{"formula": "oxygen-vacancy–nitrogen complex near the interface of an amorphous Al2O3 film on amorphous InGa3Zn2O8", "case": "at a depth of 0.7 Å in amorphous Al2O3 from interface 1", "xc": "TASK", "remark": "one site in one model; shallow levels aren't counted; the passivant doesn't stay bonded at the defect; includes a wider rearrangement of the stack; a more oxidized form may be more stable; a charge that is stable in HSE06 wasn't tried in r2SCAN", "thermodynamically stable charge state with E_F at the valence band maximum of amorphous InGa3Zn2O8 [e]": 5}